{"compound": "AcK2PuS4", "space_group": "P2/m, monoclinic", "method": "r2SCAN+rVV10", "electron density of states mass [m_e]": 6.2, "effective density of conduction states at 300 K [per cm³]": 3.9e+20, "distance to the next conduction band of its spin [eV]": 0.16, "distance to the conduction bottom of the other spin [eV]": 0.92, "hole mass [m_e]": 5.0, "hole density of states mass [m_e]": 3.2}
{"compound": "HIORb2", "space_group": "P2_1/m, monoclinic", "method": "r2SCAN+rVV10", "calculated least direct gap with spin-orbit coupling [eV]": 3.81}